Calculated properties

BEEF-vdW on rescaled rev-vdW-DF2 geometries gives C replacing one Ni atom at a depth of 4.4 Å in Ni-terminated δ-Ni2Si(100) (b < a < c setting, C relaxes off-site) (remark: the same calculation in rev-vdW-DF2 missed its lab check on pure metals; the clean slab may be magnetic) a substitution energy (C taken from gaseous CH4 minus 2 H2, Ni returned to ferromagnetic solid Ni) of 4.97 eV. BEEF-vdW on rescaled rev-vdW-DF2 geometries predicts that the Mg_Ru defect 0.7 Å below the Ru(10-10) surface (remark: the same calculation in rev-vdW-DF2 missed its lab check on pure metals) has a substitution energy (Mg taken from solid Mg, Ru returned to solid Ru) of -0.46 eV and a segregation energy (from the like site 4.6 Å deep, negative if this site is favored) of -1.03 eV.